We ran r²SCAN on Hf2VAuN [#123] and found that its mean atomic spin moment of vanadium including its induced spin density is 2.13 μB.